| compound | case | theory | remark | energy relative to the polar phase [meV per 8-atom cell] |
|---|---|---|---|---|
| single-layer NbOBr2 with the NbOI2-type structure | biaxially strained by +4%, polar distortion removed, polar-phase cell retained | r²SCAN+rVV10 | not checked against measurements | 338.21 |